## gas-phase ion-pair formation e⁻ + AlH2(NHtBu) → AlH2⁻ + NHtBu⁺ (rearranged) + e⁻
CCSD(T)//ωB97X-D3(BJ) results
remark: not checked against measurements
thermodynamic threshold (T = 0 K): 8.34 eV

## NH₂⁺ + AlCl + 2e⁻ fragmentation channel of gas-phase AlCl(NH₂) under electron impact
B2GP-PLYP-D3(BJ)//ωB97X-D3(BJ) results
remark: not checked against measurements
thermodynamic threshold (T = 0 K): 13.57 eV

## dissociative (e,2e) reaction of gas-phase MnF leading to F⁺ and atomic Mn
CCSD(T)//ωB97X-D3(BJ) results
remark: not checked against measurements
thermodynamic threshold (T = 0 K): 21.94 eV

## the gas-phase dissociative ionization e⁻ + TeMe2 → TeMe⁺ + CH3 + 2 e⁻
PBE0-D3(BJ)//ωB97X-D3(BJ) results
remark: not checked against measurements
thermodynamic threshold (T = 0 K): 10.52 eV

## the gas-phase dissociative electron attachment e⁻ + CHF2O → CHF2 + O⁻, parent molecule: difluoromethoxy radical
CCSD(T)//ωB97X-D3(BJ) results
remark: not checked against measurements
thermodynamic threshold (T = 0 K): 2.80 eV

## electron-induced heterolytic cleavage IrF₄ → IrF₃⁺ + F⁻ in the gas phase
PBE0-D3(BJ)//ωB97X-D3(BJ) results
remark: not checked against measurements; includes a large, rough spin-orbit shift; a ground state's spin is unsure
thermodynamic threshold (T = 0 K): 11.38 eV

## the gas-phase dissociative ionization e⁻ + GeMe(NH2) → Ge(NH2)⁺ + CH3 + 2 e⁻
r2SCAN-D4//ωB97X-D3(BJ) results
remark: not checked against measurements
thermodynamic threshold (T = 0 K): 9.52 eV

## gas-phase dissociative ionization e⁻ + GeH2(SMe2) → GeH2 + Me2S⁺ + 2 e⁻
B2GP-PLYP-D3(BJ)//ωB97X-D3(BJ) results
remark: not checked against measurements
thermodynamic threshold (T = 0 K): 9.55 eV

## formation of the IrH(PF₃)₂⁺/PF₃⁻ ion pair in electron collisions with free IrH(PF₃)₃ molecules
ωB97M-V//ωB97X-D3(BJ) results
remark: not checked against measurements
thermodynamic threshold (T = 0 K): 10.37 eV

## fragmentation of a free VS molecule into V⁺ + S⁻ by inelastic electron scattering
PBE0-D3(BJ)//ωB97X-D3(BJ) results
remark: not checked against measurements
thermodynamic threshold (T = 0 K): 9.00 eV

## gas-phase dissociative ionization e⁻ + HfF4(SMe2) → HfF3(SMe2) + F⁺ + 2 e⁻
ωB97M-V//ωB97X-D3(BJ) results
remark: not checked against measurements
thermodynamic threshold (T = 0 K): 24.47 eV

## O⁺ + I + 2e⁻ channel of gas-phase IO electron ionization
PBE0-D3(BJ)//ωB97X-D3(BJ) results
remark: not checked against measurements
thermodynamic threshold (T = 0 K): 16.12 eV

## electron-impact dissociative attachment of WHCl₂ gas forming WCl₂ and H⁻
r2SCAN-D4//ωB97X-D3(BJ) results
remark: not checked against measurements; a ground state's spin is unsure
thermodynamic threshold (T = 0 K): 2.27 eV

## gas-phase negative ion formation via e⁻ + MoFCl₄ → MoCl₄⁻ + F
r2SCAN-D4//ωB97X-D3(BJ) results
remark: not checked against measurements
thermodynamic threshold (T = 0 K): 1.08 eV

## gas-phase ion-pair formation e⁻ + Bi(OtBu) → Bi⁻ + OtBu⁺ (rearranged) + e⁻
ωB97M-V//ωB97X-D3(BJ) results
remark: not checked against measurements
thermodynamic threshold (T = 0 K): 7.00 eV

## NH₂⁺ + Bi(NH₂)₂ + 2e⁻ fragmentation channel of gas-phase Bi(NH₂)₃ under electron impact
ωB97M-V//ωB97X-D3(BJ) results
remark: not checked against measurements
thermodynamic threshold (T = 0 K): 13.60 eV